MACE-MPA-0 (machine-learned potential) gives trigonal SrRuCoO6 (P-31m) a maximum phonon frequency at Γ (simulation cell) of 559.9 cm^-1 and a total-energy difference E − E(ordered P312) of 68.11 meV atom⁻¹. r²SCAN+D3(BJ) gives rhombohedral KNbO3 (R3m) (-4.5% biaxial strain in the (11-20) plane) an electron effective mass m* of 0.46 m₀. MACE-MPA-0 (machine-learned potential) predicts that Cu8Al (I4/mmm) has a lowest zone-center optical phonon frequency (negative if imaginary) of 130.4 cm^-1. MACE-MPA-0 (machine-learned potential) predicts that hexagonal BaCaAsH (P63mc) has a lowest zone-center optical phonon frequency (negative if imaginary) of 53.32 cm^-1.